Simulation summary

AsCa3O8P in No. 160 was studied in PBEsol+D3(BJ) (remark: doubtful: the cell and its end members may not have kept one structure), where its alloy formation enthalpy from the R-3m parent compounds Ca3P2O8 and Ca3As2O8 equals 11.88 meV per atom.